Calculated properties

NbPt, (100) film, about 9 Å thick, with V for the outermost Nb by DFT (r2SCAN) -> DOS near E_F (about ±0.2 eV) 0.864 states/eV per atom, degree of spin polarisation around E_F 22.33 %, largest single-site spin moment (m_max) 2.276 μ_B
(010) rhombohedral magnesium mercury telluride MgHg4Te5 surface [No. 160], 6.9 Å thick film by DFT (r2SCAN) -> nearest-neighbor distance averaged over all atoms 2.782 Å, minimum nearest-neighbour distance 2.739 Å
monoclinic intermetallic FeCoNi3 [No. 8] by PBEsol+SOC (remark: doubtful: it includes the strain energy of another functional's geometry) -> enthalpy of mixing ΔH_mix from the C2/m end members Fe2Ni3 and Co2Ni3 -11.26 meV atom⁻¹
(10-11) Y2C electride surface [No. 166], 9.1 Å thick film by WC -> DOS near E_F (about ±0.2 eV) 1.109 states/eV per atom